{"formula": "Al4CuIr", "sg": "R-3m", "xc": "r2SCAN", "volume [Å³ per atom]": 16.3}
{"formula": "Hf2N", "sg": "R-3m", "xc": "PBEsol", "formation energy [eV per atom]": -1.33}
{"formula": "CoIn4", "sg": "Pm-3m", "xc": "PET-OMat-S (machine-learned potential)", "remark": "without LO-TO splitting", "highest zone-center phonon [cm⁻¹]": 270}
{"formula": "Br4O4Sc3V", "sg": "Fmm2", "xc": "vdW-DF", "magnetic moment [μB per atom]": 0.17}
{"formula": "IrLu", "sg": "P6_3/mmc", "xc": "LDA", "density of states within about 0.2 eV of the Fermi level [states/eV per atom]": 0.960, "mean Fermi velocity [10⁵ m/s]": 3.572}
{"formula": "C3Ta2VW", "sg": "R3m", "xc": "PBEsol", "volume [Å³ per atom]": 11.2}
{"formula": "Gd2GeNi2Si", "sg": "P-6m2", "xc": "r2SCAN+SOC", "magnetic moment [μB per atom]": 2.51}
{"formula": "AgAuBr4", "sg": "C2/c", "xc": "HSE06+D3(BJ)", "electron effective mass [electron masses]": 0.70}